Calculations on YCu4Al8 [I4/mmm] with LDA (remark: doubtful: it includes the strain energy of another functional's geometry) yield a formation energy per atom of -0.31 eV per atom.

Calculations on SnBiSbSe4 [R3m] with LDA yield a formation energy per atom of -0.36 eV per atom.

With LDA, we obtain for TaHf3Se2Te6 [P3m1] (remark: doubtful: it includes the strain energy of another functional's geometry) a formation energy per atom of -0.67 eV per atom.

Calculations on La2PtGeO6 [R-3] with AM05 (remark: doubtful: it includes the strain energy of another functional's geometry) yield a formation energy per atom of -2.08 eV per atom.

With PBE, we obtain for Hg2GaAlO4 [P-3m1] a formation energy per atom of -1.52 eV per atom.

Calculations on BaAl2ZrO6 [R32] with MACE-MPA-0+D3(BJ) (machine-learned potential) yield a formation energy per atom of -3.08 eV per atom.

Calculations on CsYCd8 [C2/m] with PET-OMat-S (machine-learned potential) yield a formation energy per atom of -0.10 eV per atom.

With PBEsol, we obtain for Ca4BiNbS8 [C2/m] (remark: doubtful: it includes the strain energy of another functional's geometry) a formation energy per atom of -1.28 eV per atom.